| formula | case | functional | remark | reactive adsorption energy E_ads vs. gas-phase adsorbate (more negative = stronger binding) [eV] |
|---|---|---|---|---|
| SOCl2 adsorbate on the clean (111) surface of rhodium | coverage 1.01 per nm², reacted: split into SO (on Rh) and 2 × Cl (on Rh), 2 S-Cl bonds opened | rev-vdW-DF2 | the same calculation in r2SCAN+rVV10 missed its lab check; other products may be lower | -5.48 |